According to r2SCAN meta-GGA, a substitutional Ge impurity at the In site (Ge_In) (site 4 of 6) in In₆AlSb₇ in Cm (1 of 18 replaced) has a lattice constant a of 7.959 Å, a unit cell dimension b of 4.587 Å, a lattice constant c of 26.42 Å, an average distance from the impurity site to the 4 nearest atoms of 2.739 Å and a relative change in volume per atom of -0.172 %.
At the DFT-LDA level, Ni substituting for Zn in Ti2RuZn in P4/mmm (1 in 8) shows a density of states N(E) averaged over approximately EF ± 0.4 eV of 0.682 states/eV per atom.